IrO2 [P42/mnm], B trapped at a vacancy of Ir, B next to 3 O, including the vacancy's formation, B taken from α-rhombohedral B, removed Ir referred to the pure element by r²SCAN+rVV10 on rescaled r²SCAN geometries (remark: not checked against measurements) => energy of solution ΔE_sol (ZPE not included) -1.45 eV